Computed values

C6H10O3 (space group No. 15) by r²SCAN+rVV10 => first-neighbor distance r(H–O) 0.99 angstrom, first-neighbor distance r(C–H) 1.09 angstrom, first-neighbor distance r(C–O) 1.23 angstrom
LaAg3Al (space group No. 107) by r²SCAN => unscreened Drude plasma frequency ħω_p 4.90 eV, first (lowest) plasmon energy 10.23 eV, negative of the ratio of the real to the imaginary part of the permittivity at 633 nm 0.83, total solar absorptance of an opaque surface 30 %, luminous transmittance of a 10 nm thick film 38 %, width of the hyperbolic region 0.00 eV
Mg6NiSn (space group No. 101) by r²SCAN => ħω_p 2.58 eV, Fermi-surface rms average of v_F 4.62 ×10⁵ m/s, product of resistivity and mean free path 37.0 ×10⁻¹⁶ Ω m², lowest plasma frequency ω_p 2.53 eV, max. plasma freq. 2.60 eV, ρλ along the most favorable axis 36.7 ×10⁻¹⁶ Ω m²
ZrAs (space group No. 160) by r²SCAN => real relative permittivity (n² − k²) at 633 nm 2.6, imaginary part of the dielectric constant at a wavelength of 633 nm 16